DFT results

Calculations on LiO$_{4}$ScZn$_{2}$ [I$\bar{4}$2m] with HSE06 yield a K$_{0}$ of 107 GPa.